Q: What does scalar-relativistic CCSD(T) give for a free pair of neutral yttrium and tin atoms (lowest-energy state found, classical scattering from the repulsive branch, as a function of c.m. collision energy) (remark: not checked against measurements)?
A: The diffusion cross-section Q⁽¹⁾ at E = 100 eV is 5.43 Å², the diffusion cross-section Q⁽¹⁾ at E = 300 eV is 3.34 Å², the diffusion cross-section Q⁽¹⁾ at E = 1000 eV is 1.85 Å² and the diffusion cross-section Q⁽¹⁾ at E = 3000 eV is 0.982 Å².

Q: What does scalar-relativistic r²SCAN give for a free pair of neutral carbon and chlorine atoms (lowest-energy state found, classical scattering from the repulsive branch, as a function of c.m. collision energy) (remark: not checked against measurements)?
A: The diffusion cross-section Q⁽¹⁾ at E = 100 eV is 2.01 Å², the diffusion cross-section Q⁽¹⁾ at E = 300 eV is 1.06 Å², the diffusion cross-section Q⁽¹⁾ at E = 1000 eV is 0.423 Å² and the diffusion cross-section Q⁽¹⁾ at E = 3000 eV is 0.161 Å².

Q: What does scalar-relativistic LDA give for a free pair of neutral calcium and silver atoms (lowest-energy state found, classical scattering from the repulsive branch, as a function of c.m. collision energy) (remark: not checked against measurements)?
A: The diffusion cross-section Q⁽¹⁾ at E = 100 eV is 4.02 Å², the diffusion cross-section Q⁽¹⁾ at E = 300 eV is 2.47 Å², the diffusion cross-section Q⁽¹⁾ at E = 1000 eV is 1.36 Å² and the diffusion cross-section Q⁽¹⁾ at E = 3000 eV is 0.680 Å².

Q: What does scalar-relativistic LDA give for a free pair of neutral germanium and yttrium atoms (lowest-energy state found, classical scattering from the repulsive branch, as a function of c.m. collision energy) (remark: not checked against measurements)?
A: The diffusion cross-section Q⁽¹⁾ at E = 100 eV is 4.36 Å², the diffusion cross-section Q⁽¹⁾ at E = 300 eV is 2.66 Å², the diffusion cross-section Q⁽¹⁾ at E = 1000 eV is 1.44 Å² and the diffusion cross-section Q⁽¹⁾ at E = 3000 eV is 0.764 Å².

Task: estimate the scalar-relativistic CCSD(T) result for an isolated Te⁰–Te⁰ atom pair (lowest-energy state found, classical scattering from the repulsive branch, as a function of c.m. collision energy) (remark: not checked against measurements).
Answer: diffusion cross-section Q⁽¹⁾ at E = 100 eV 5.95 Å² and diffusion cross-section Q⁽¹⁾ at E = 300 eV 3.80 Å²

Task: estimate the scalar-relativistic MP2 result for a free pair of neutral potassium and technetium atoms (lowest-energy state found, classical scattering from the repulsive branch, as a function of c.m. collision energy) (remark: not checked against measurements; less sure, as one determinant describes the pair poorly).
Answer: diffusion cross-section Q⁽¹⁾ at E = 100 eV 3.94 Å², diffusion cross-section Q⁽¹⁾ at E = 300 eV 2.42 Å², diffusion cross-section Q⁽¹⁾ at E = 1000 eV 1.29 Å² and diffusion cross-section Q⁽¹⁾ at E = 3000 eV 0.630 Å²

Task: estimate the scalar-relativistic ωB97M-V result for a free pair of neutral neon and iodine atoms (lowest-energy state found, classical scattering from the repulsive branch, as a function of c.m. collision energy) (remark: not checked against measurements).
Answer: diffusion cross-section Q⁽¹⁾ at E = 100 eV 3.50 Å², diffusion cross-section Q⁽¹⁾ at E = 300 eV 2.13 Å², diffusion cross-section Q⁽¹⁾ at E = 1000 eV 1.05 Å² and diffusion cross-section Q⁽¹⁾ at E = 3000 eV 0.489 Å²

Q: What does scalar-relativistic Hartree-Fock give for a free pair of neutral titanium and tin atoms (lowest-energy state found, classical scattering from the repulsive branch, as a function of c.m. collision energy) (remark: not checked against measurements)?
A: The diffusion cross-section Q⁽¹⁾ at E = 100 eV is 4.74 Å², the diffusion cross-section Q⁽¹⁾ at E = 300 eV is 2.79 Å², the diffusion cross-section Q⁽¹⁾ at E = 1000 eV is 1.44 Å² and the diffusion cross-section Q⁽¹⁾ at E = 3000 eV is 0.736 Å².

Q: What does scalar-relativistic Hartree-Fock give for a free pair of neutral rhodium and lead atoms (lowest-energy state found, classical scattering from the repulsive branch, as a function of c.m. collision energy) (remark: not checked against measurements)?
A: The diffusion cross-section Q⁽¹⁾ at E = 100 eV is 5.82 Å², the diffusion cross-section Q⁽¹⁾ at E = 300 eV is 3.76 Å², the diffusion cross-section Q⁽¹⁾ at E = 1000 eV is 2.15 Å² and the diffusion cross-section Q⁽¹⁾ at E = 3000 eV is 1.21 Å².

Q: What does scalar-relativistic LDA give for a free pair of neutral germanium and palladium atoms (lowest-energy state found, classical scattering from the repulsive branch, as a function of c.m. collision energy) (remark: not checked against measurements)?
A: The diffusion cross-section Q⁽¹⁾ at E = 100 eV is 4.31 Å², the diffusion cross-section Q⁽¹⁾ at E = 300 eV is 2.81 Å², the diffusion cross-section Q⁽¹⁾ at E = 1000 eV is 1.53 Å² and the diffusion cross-section Q⁽¹⁾ at E = 3000 eV is 0.816 Å².

Task: estimate the scalar-relativistic Hartree-Fock result for a free pair of neutral neon and strontium atoms (lowest-energy state found, classical scattering from the repulsive branch, as a function of c.m. collision energy) (remark: not checked against measurements).
Answer: diffusion cross-section Q⁽¹⁾ at E = 100 eV 3.18 Å², diffusion cross-section Q⁽¹⁾ at E = 300 eV 1.80 Å², diffusion cross-section Q⁽¹⁾ at E = 1000 eV 0.887 Å² and diffusion cross-section Q⁽¹⁾ at E = 3000 eV 0.397 Å²

Q: What does scalar-relativistic r²SCAN give for a free pair of neutral boron and lanthanum atoms (lowest-energy state found, classical scattering from the repulsive branch, as a function of c.m. collision energy) (remark: not checked against measurements)?
A: The diffusion cross-section Q⁽¹⁾ at E = 100 eV is 2.83 Å², the diffusion cross-section Q⁽¹⁾ at E = 300 eV is 1.57 Å², the diffusion cross-section Q⁽¹⁾ at E = 1000 eV is 0.726 Å² and the diffusion cross-section Q⁽¹⁾ at E = 3000 eV is 0.309 Å².

Q: What does scalar-relativistic PBE0 give for a free pair of neutral carbon and rhodium atoms (lowest-energy state found, classical scattering from the repulsive branch, as a function of c.m. collision energy) (remark: not checked against measurements)?
A: The diffusion cross-section Q⁽¹⁾ at E = 100 eV is 2.28 Å², the diffusion cross-section Q⁽¹⁾ at E = 300 eV is 1.43 Å², the diffusion cross-section Q⁽¹⁾ at E = 1000 eV is 0.695 Å² and the diffusion cross-section Q⁽¹⁾ at E = 3000 eV is 0.306 Å².

Task: estimate the scalar-relativistic PBE0 result for a free pair of neutral beryllium and rubidium atoms (lowest-energy state found, classical scattering from the repulsive branch, as a function of c.m. collision energy) (remark: not checked against measurements).
Answer: diffusion cross-section Q⁽¹⁾ at E = 100 eV 2.44 Å², diffusion cross-section Q⁽¹⁾ at E = 300 eV 1.20 Å², diffusion cross-section Q⁽¹⁾ at E = 1000 eV 0.507 Å² and diffusion cross-section Q⁽¹⁾ at E = 3000 eV 0.193 Å²

Task: estimate the scalar-relativistic MP2 result for an isolated pair of neutral P and Cl atoms (lowest electronic state found, classical scattering by the repulsive part of the potential, by centre-of-mass energy) (remark: not checked against measurements).
Answer: diffusion cross-section Q⁽¹⁾ at E = 100 eV 3.23 Å², diffusion cross-section Q⁽¹⁾ at E = 300 eV 1.77 Å², diffusion cross-section Q⁽¹⁾ at E = 1000 eV 0.772 Å² and diffusion cross-section Q⁽¹⁾ at E = 3000 eV 0.326 Å²

Task: estimate the scalar-relativistic ωB97M-V result for a free pair of neutral carbon and lanthanum atoms (lowest-energy state found, classical scattering from the repulsive branch, as a function of c.m. collision energy) (remark: not checked against measurements).
Answer: diffusion cross-section Q⁽¹⁾ at E = 100 eV 2.91 Å², diffusion cross-section Q⁽¹⁾ at E = 300 eV 1.69 Å², diffusion cross-section Q⁽¹⁾ at E = 1000 eV 0.800 Å² and diffusion cross-section Q⁽¹⁾ at E = 3000 eV 0.353 Å²